At the MACE-MPA-0 (machine-learned potential) level, PbSi2Ge3 [Imm2] shows a volume of 24.5 Å³ per atom. At the PBE level, a (110) slab of ZrC (about 8 Å thick, with niobium in place of the outermost zirconium) shows a density of states within about 0.2 eV of the Fermi level of 0.445 states/eV per atom.